Calculated properties

Calculations on a B atom (bonded to 3 Cl, and to N of the surface) of intact adsorbed BCl3 on amorphous Si3N4 slab with 4.3 F/nm² and 4.3 NH/nm² on its surface (adsorbed at an areal density of 0.86/nm²) with r2SCAN ΔSCF on r2SCAN+rVV10 geometries (remark: its lab check passed, but had no case like this; one small patch, and a learned potential made the glass; the surface is metastable, as it has a lower form) yield an E_B(B 1s) (adsorbate-free surface E_vac = 0, calibrated to one experimental line) of 197.17 eV.
Calculations on the transition state of the gas-phase protolysis MoOCl4 + HBr → MoOBrCl3 + HCl (singlet path) with ωB97X-D3(BJ) yield a r(Mo–Cl) for the bond being broken of 2.59 Å, a MBO(Mo–Cl) for the breaking bond of 0.59, a r(H–Br) for the bond being broken of 1.78 Å, a MBO(H–Br) for the breaking bond of 0.37, a bond-forming Mo···Br distance of 2.77 Å and a Mayer bond order of the forming Mo-Br bond of 0.61.